Simulation summary

compound	space group	case	method	result
diamond (carbon)	-	-	r2SCAN+rVV10	energy relative to the R-3m structure 61.30 meV/atom
GaS (gallium monosulfide)	R3m, rhombohedral	uniaxially strained by +1.2% along [0001]	PBE+D3(BJ)	mean transverse strain -0.080 %
Mg2AsH	P4/mmm	-	PET-OMAD-S (machine-learned potential)	volume 16.0 Å³/atom
Tb2Ni5Pb	Cmcm, orthorhombic	-	PBE	lattice constant a 4.100 Å; lattice constant b 15.20 Å; lattice constant c 8.829 Å
W4MoN5	P-6m2	+0.5% uniaxial strain along [0001]	PBEsol	volume 10.1 Å³/atom
LuBiAl2O6	Fm-3m	at 3 GPa	PBEsol	lattice constant a 7.365 Å; density 8.877 g/cm³; mean distance to the nearest neighbour 1.994 Å; shortest distance from Al to its first shell of neighbours 1.841 Å; longest distance from Al to its first shell of neighbours 1.841 Å; change in volume -1.357 %
HfVO4	Pmc2_1, orthorhombic	uniaxially strained by -0.5% along [001]	LDA	net moment 0.14 μB/atom
ordered Sn0.5Si0.5O2	Cmmm, orthorhombic	-	PBE	shear modulus (Hill average) 122.3 GPa; Young's modulus (Hill average) 309.9 GPa
Ga2AlAs3	I-4m2	-	r2SCAN	calculated band gap 1.37 eV
InGaPAs	I2_12_12_1, orthorhombic	-	r2SCAN	bulk modulus 71 GPa
PbGe2C	P-6m2, hexagonal	-	PW91	volume 22.3 Å³/atom
defect chalcopyrite cadmium gallium telluride	-	+2% biaxial (100) strain at constant perpendicular cell length	HSE06@PBE	calculated band gap 1.72 eV